[r2SCAN] NaLiCdGeO4 (Pc): volume = 13 Å³ per atom
[r2SCAN] Ta3CN2 (P-62m): density = 14.71 g/cm³, energy above competing phases = 130 meV/atom, cohesive energy = 7.81 eV/atom, states at Fermi level = 0.48 per eV per atom
[r2SCAN] LaNi2Al3 (Cmcm): bulk modulus = 106 GPa
[r2SCAN+rVV10] NbOBr3 (P-421m): density = 4.45 g/cm³, cohesive energy = 4.38 eV/atom